Calculated properties

GGA-PBEsol predicts that orthorhombic MgGeZn$_2$O$_4$ in Ima2, orthorhombic has a m$_e$* of 0.79 m_0. GGA-PBE gives orthorhombic NiFeB$_2$ in Pmn2$_1$, orthorhombic (+1.2% equibiaxial strain in (001)) (remark: doubtful) an electronic DOS in a window of about ±0.2 eV centered on the Fermi energy of 0.392 states/eV per atom.